When the point defect P_S in Zn2SiS4 (Pnma, no. 62) is calculated with r²SCAN, against HSE06's band edges, the donor ionization energy ΔED from the conduction band edge is 2.89 eV, the dopant acceptor ionisation energy from the valence-band edge is 1.54 eV and the deepest defect energy level (above the VBM or below the CBM, whichever is closer) is 1.54 eV.